First-principles data

| Formula | Space group | Case | Functional | V/N [Å3/atom] |
|---|---|---|---|---|
| LaAuSe2 | Pnnm | -4.5% biaxial strain in the (010) plane | PET-OMat-S+D3(BJ) (machine-learned potential) | 26.6 |
| GaPOSe2S | P1 | - | LDA | 21.2 |
| Cu2CdGeS2Se2 | Fmm2 | -2.4% (001) biaxial strain | PET-OMAD-S (machine-learned potential) | 20.6 |
| Cd3HgZn2Te6 | P3m1 | - | r2SCAN+rVV10 | 32.4 |
| GaAlN2 | P3m1 | +1.2% biaxial strain in the (10-10) plane | SevenNet-l3i5+D3(BJ) (machine-learned potential) | 11.1 |
| RbTlTe | R3m | - | vdW-DF-C09 | 41.9 |
| Cs2CaS2 | Ibam | - | HSE12 | 38.2 |
| NiC2N2SeS | Cm | uniaxial strain ε = +1.5% along [010] | r2SCAN+rVV10 | 16.6 |
| LaYO4 | P1 | +4.5% (010) biaxial strain | PBEsol0 | 14.5 |
| Ga5BSb6 | Pmm2 | - | r2SCAN+D3(BJ)-ATM | 26.5 |
| Hf5Au | P4/mmm | - | PBEsol | 20.6 |
| TaNbO2Br4I2 | Cm | - | rVV10 | 28.0 |